Calculated properties

InGaSb2 in R-3m by PBE → E_f 0.04 eV atom⁻¹